{"compound": "La2AgSi3", "space_group": "Fmmm", "system": "La-site Lu (next to 4 Ag and 8 Si), 1 of 8 replaced", "method": "HSE06", "near-Fermi-level density of states (DOS, window half-width ≈ 0.4 eV) [states/eV per atom]": 0.293}
{"compound": "Sc6PtP2Se3", "space_group": "P-1", "method": "r2SCAN+D3(BJ)", "near-Fermi-level density of states (DOS, window half-width ≈ 0.4 eV) [states/eV per atom]": 0.469}
{"compound": "Ti4Ir2Co", "space_group": "R-3m", "system": "neutral Co antisite on the Ir site, 28 atoms per supercell", "method": "BEEF-vdW", "near-Fermi-level density of states (DOS, window half-width ≈ 0.4 eV) [states/eV per atom]": 0.949, "spin polarization around the Fermi energy [%]": 19.34, "max. atomic spin moment ms [μB]": 0.835}
{"compound": "In6NPSb4", "space_group": "Pmm2", "system": "neutral In vacancy defect (next to 1 N), 24 atoms per supercell", "method": "PBEsol", "near-Fermi-level density of states (DOS, window half-width ≈ 0.4 eV) [states/eV per atom]": 0.361}
{"compound": "Ti5C4O", "space_group": "R-3m", "system": "C-site P (site 1 of 2), 1 of 16 replaced", "method": "r2SCAN+rVV10", "near-Fermi-level density of states (DOS, window half-width ≈ 0.4 eV) [states/eV per atom]": 0.339}
{"compound": "BaSrMg2Si2", "space_group": "P4mm", "method": "LDA", "near-Fermi-level density of states (DOS, window half-width ≈ 0.4 eV) [states/eV per atom]": 0.172}
{"compound": "orthorhombic RuB2", "method": "BEEF-vdW", "near-Fermi-level density of states (DOS, window half-width ≈ 0.4 eV) [states/eV per atom]": 0.253}
{"compound": "Y5Si3", "space_group": "P63/mcm", "system": "Zn substituting for Si, 1 in 12", "method": "r2SCAN+SOC", "near-Fermi-level density of states (DOS, window half-width ≈ 0.4 eV) [states/eV per atom]": 0.623}
{"compound": "hP12-WB2", "space_group": "P63/mmc", "system": "W-site Pd, Pd doping level: 25%", "method": "r2SCAN", "near-Fermi-level density of states (DOS, window half-width ≈ 0.4 eV) [states/eV per atom]": 0.228}
{"compound": "U3Si", "space_group": "I4/mcm", "system": "Ge substituting for Si, 25% Ge", "method": "r2SCAN", "near-Fermi-level density of states (DOS, window half-width ≈ 0.4 eV) [states/eV per atom]": 1.933}
{"compound": "Ba2Pd4ZnAs3", "space_group": "P-4m2", "system": "neutral Zn antisite on the As site (4-fold site), 30 atoms per supercell", "method": "HSE12s", "near-Fermi-level density of states (DOS, window half-width ≈ 0.4 eV) [states/eV per atom]": 0.427}
{"compound": "Ta4CuGa", "space_group": "P4/mcc", "system": "neutral interstitial O atom, 24 atoms per supercell", "method": "EV93", "near-Fermi-level density of states (DOS, window half-width ≈ 0.4 eV) [states/eV per atom]": 0.640}
{"compound": "Mg3WRh4", "space_group": "I4/mmm", "system": "neutral W antisite on the Rh site, 32 atoms per supercell", "method": "r2SCAN", "near-Fermi-level density of states (DOS, window half-width ≈ 0.4 eV) [states/eV per atom]": 0.385}
{"compound": "YNb2Pd9", "space_group": "P4/mmm", "system": "Nb-site Ta, 1 of 8 replaced", "method": "r2SCAN+SOC", "near-Fermi-level density of states (DOS, window half-width ≈ 0.4 eV) [states/eV per atom]": 0.845}
{"compound": "BaMnFeAs2", "space_group": "I-4m2", "method": "r2SCAN", "remark": "doubtful", "near-Fermi-level density of states (DOS, window half-width ≈ 0.4 eV) [states/eV per atom]": 0.629, "spin polarization around the Fermi energy [%]": -13.96}
{"compound": "CaTaN2", "space_group": "R-3m", "method": "LDA", "near-Fermi-level density of states (DOS, window half-width ≈ 0.4 eV) [states/eV per atom]": 0.327}